Computed values

At the HSE level, N on C's site next to Sn on C's site in C [Fd-3m] (charge 0, spin 1/2, about Cs symmetry, nucleus: Sn with 1 N at 1.85 Å and 3 C at 1.88 to 1.92 Å, part of the defect, 2.61 Å from the atom with the most spin) shows a site spin magnetisation (Voronoi-cell integration) of 0.005 electrons, a net s-electron spin within the atom's projector augmented-wave sphere of -0.002 electrons, a p contribution to the site's PAW-sphere spin magnetisation of -0.006 electrons, a d contribution to the site's PAW-sphere spin magnetisation of 0.007 electrons and a f-electron spin density integrated over the atomic PAW sphere of 0.007 electrons.
At the BEEF-vdW on rev-vdW-DF2 geometries level, an ordered monolayer of the carboxylic acid C11H5F17O2 (R-COOH → RCOO* + ½ H2, R = 1H,1H,2H,2H-perfluorodecyl) on bare Au(111) surface (remark: not checked against measurements; without the herringbone reconstruction; a small difference, which magnifies errors) shows a ΔE per added molecule (2.29 → 2.75 molecules/nm², ΔE < 0 favorable) of 0.1 eV and a ΔE per added molecule (2.75 → 3.43 molecules/nm², ΔE < 0 favorable) of -0.9 eV.
At the r2SCAN+rVV10 level, initially bare 4H-SiC(11-20), after adsorbing 1.9 F per nm² (1.07 nm² cell) (remark: this method missed its lab check on level shifts) shows a vacuum level shift relative to the unmodified surface, referenced to the electrostatic potential deep in the slab of 0.28 eV.
According to r2SCAN with HSE06 band edges, a vanadium-on-Mg substitution in MgAl2O4 spinel (remark: such peaks were too low in GaN; this method missed its lab check on levels) has a luminescence peak if a centre of charge +2 captures an electron radiatively of 3.43 eV.
According to r2SCAN with HSE06 band edges, a Ba-on-Ta substitution (Ba_Ta) in anosovite-type Ta3N5 (Wyckoff position 4c, coordinated by 6 N at 2.08 Å on average, μ_Ba = -1.68 eV and μ_Ta = -1.68 eV referenced to the elemental phases) (remark: not converged with the cell's size; not checked against measurements) has an energy of formation for net charge +1 with the electron chemical potential at the VBM of 5.28 eV, an energy of formation for net charge 0 with the electron chemical potential at the VBM of 7.39 eV, an energy of formation for net charge -1 with the electron chemical potential at the VBM of 7.58 eV, an energy of formation for net charge -3 with the electron chemical potential at the VBM of 9.92 eV and a formation energy ΔE_f with the Fermi level at the center of the bandgap of 6.41 eV.
At the PW6B95-D3(BJ)//ωB97X-D3(BJ) level, RuF5 + SiH2I2 → RuF4I + SiH2FI (gas-phase ligand exchange) (remark: not checked against measurements; DFT didn't confirm the whole path) shows a ΔH≠ at T = 298 K, quartet spin surface, step 3 of 3, relative to separated reactants of -74.9 kJ/mol.
At the LAK on r2SCAN+rVV10 geometries level, Cd-doped γ-InSe (space group R3m), 3.12% Cd on the In sublattice, 5.3×10²⁰ cm⁻³ (bulk layered crystal, periodic neutral dopants, site beside 3 Se and 1 In (lower half of its layer, along z), undoped r2SCAN+rVV10 lattice, site symmetry 3m, no SOC) (remark: not checked against measurements; another form is close in energy, and other methods may prefer it) shows a depth of the Fermi level below the VBM of 0.287 eV and a depth of the Fermi level below the CBM of 1.413 eV.
According to r2SCAN+rVV10//rev-vdW-DF2, the reaction CCCH2CH2C(O)O* + O* → CCCH2CHC(O)O* + OH* on the Ir(100) surface (remark: the same calculation in rev-vdW-DF2 missed its lab check; the barrier may be too low, as DFT didn't follow the whole path) has an activation energy E_a (reference: reactants adsorbed separately) of 1.26 eV.
According to RPBE on r2SCAN geometries, a K-on-Nb substitution (K_Nb) in NbAl3 [I4/mmm] (Δμ_i ≤ 0 and vacancy E_f ≥ 0 as the only bounds on the rich limits, no limits from other compounds) (remark: not checked against measurements) has a K impurity formation energy in the Nb-rich limit, referenced to bulk K of 5.47 eV and a K impurity formation energy in the Al-rich limit, referenced to bulk K of 3.79 eV.
At the PBE0-D3(BJ) on r2SCAN+rVV10 geometries level, the reaction Si-O + CH3OH → Si-OCH3 + H-O of one molecule with one Si-O bond in amorphous HfSiO4 network (breaking one 1.59 Å bond picked to give a low-energy product, where the target Si has 4 bonds to O and the outgoing O has 1 to Si and 1 to Hf, meeting at 103°) (remark: a learned potential made the glass) shows a calculated HOMO–LUMO gap at Γ of the initial molecule-free cell of 6.71 eV, a calculated Γ-point electronic gap of the cell in the initial state (molecule in place, not yet reacted) of 6.63 eV and a calculated cell bandgap at the Γ point after the reaction of 6.68 eV.
According to r2SCAN+rVV10, an M-phase (P21/c) Hf0.5Zr0.5O2 (001) film with 6 layers of metal ions and vacuum on both sides (planes alternating Hf and Zr, 2×1 in-plane supercell, unpassivated, 1 Ba substituting Hf plus 1 O vacancy per 53 Å² surface cell, dopants in the top cation layer at the lower-vacuum-level face of the undoped film) (remark: not checked against measurements; includes a lasting rearrangement of the host) has an E_sol(Ba) per Ba, rocksalt BaO absorbed, monoclinic HfO2 expelled of -1.821 eV per Ba and a Δ(ΔE_vac) on doping (higher minus lower vacuum-level face of the undoped film) of 1.78 eV.
At the level of a mean-field microkinetic model on RPBE//rev-vdW-DF2 (worse than guessing on published processes), thermal ALD of W on W(110) from W((CH3)3CN)2(N(CH3)2)2, then NH3 (doses: 10 Pa for 2 s then 100 Pa for 10 s, with 5 s purges) (remark: this model missed its lab check; the model has no sink for the precursor's carbon, so any that stays limits growth; no growth of W; that may be false, as this functional puts deposition too far uphill) shows a net growth per cycle of tungsten at a deposition temperature of 200 °C of 0.00 atoms/nm², a net growth per cycle of tungsten at a deposition temperature of 300 °C of 0.00 atoms/nm² and a net growth per cycle of tungsten at a deposition temperature of 400 °C of 0.00 atoms/nm².